First-principles data

1. HfTa2C3 (space group Immm): r²SCAN, from the optical spectrum plasma energy of the free electrons 6.81 eV
2. tetragonal ordered Cd0.2Zn0.8Se (space group I-4, no. 82), temperature: 300: derived from AMSET without the carriers' screening of phonons (r²SCAN's bands fitted to HSE06's, with spin-orbit coupling), and from the phonons' Boltzmann equation (r²SCAN) peak figure of merit with electrons at 900 K for the lattice scaled from 300 K 0.166